- V_O near the a-SiO2/a-InGaZnO4 interface, model 2, layer: amorphous SiO2, distance from interface 2: 0.5 Å, bonded atoms: 1 Si + 2 Zn: HSE06 (remark: one site in one model; shallow levels aren't counted; includes a wider rearrangement of the stack) stable charge with the Fermi level at the VBM of amorphous InGaZnO4 2 e, stable charge with the Fermi level at the CBM of amorphous InGaZnO4 0.00 e
- O-deficient site (V_O) with 2 H added, close to the a-Al2O3/a-InGaZnO4 interface, 6.4 Å from interface 1 on the amorphous InGaZnO4 side: TASK (remark: one site in one model; shallow levels aren't counted; the passivant doesn't stay bonded at the defect; includes a wider rearrangement of the stack; its depth differs with its charge) stable charge with the Fermi level at the VBM of amorphous InGaZnO4 4 e, stable charge with the Fermi level at the CBM of amorphous InGaZnO4 2 e